Computed values

| Crystal | Space group | Theory | Remark | Direction-averaged optical dielectric constant | Zero-frequency electronic refractive index (directional average) |
|---|---|---|---|---|---|
| TiZrThO6 | Cm | r²SCAN+D3(BJ)-ATM | - | 4.582 | 2.140 |
| TiSiO4 (titanium orthosilicate) | I4_1md | PBEsol | - | 5.903 | 2.430 |
| Al2B5N7 | C2 | PBEsol | - | 4.776 | 2.186 |
| Ag4Sr2TeS3 | Amm2 | PBEsol | doubtful: it relaxed to a cell whose proportions differ from the given one's by over 8% | 9.857 | 3.139 |
| Tl2CdGeS4 | I-42m | PBEsol | doubtful | 8.269 | 2.876 |
| U2Cs2O6BrCl | Pm | LDA+U | - | 3.346 | 1.829 |